Calculated properties

Task: estimate the r²SCAN result for CaGa6Pd in No. 123.
Answer: net spin moment 0.00 μ_B/atom

Q: What does r2SCAN+rVV10 give for O5Pb3Ti in No. 59?
A: The net spin moment is 0.00 μ_B/atom.

Q: What does r2SCAN+rVV10 give for Ga2SbP in I-42d?
A: The net spin moment is 0.00 μ_B/atom.

Q: What does r²SCAN give for Ir6Ti5V in No. 71?
A: The net spin moment is 0.00 μ_B/atom.

Task: estimate the HSE result for VO2 in C2 (remark: the magnetic order is undecided).
Answer: net spin moment 0.33 μ_B/atom

Q: What does vdW-DF-cx give for Al2Sb2Te5 in No. 164?
A: The net spin moment is 0.00 μ_B/atom.

Q: What does r²SCAN give for Cu3Fe2MgO8 in No. 166?
A: The net spin moment is 0.36 μ_B/atom.

Q: What does r2SCAN+U give for Cu2LaO4 in No. 15 (remark: the magnetic order is undecided)?
A: The net spin moment is 0.14 μ_B/atom.

Q: What does r2SCAN+U give for CoNi2O8P2 in No. 4?
A: The net spin moment is 0.00 μ_B/atom.

Q: What does r²SCAN give for Cs3IrO4 in No. 139?
A: The net spin moment is 0.00 μ_B/atom.

Q: What does r²SCAN give for Ga2LaPd2 in No. 129?
A: The net spin moment is 0.00 μ_B/atom.

Task: estimate the r²SCAN result for LiO4RbZn3 in No. 8.
Answer: net spin moment 0.00 μ_B/atom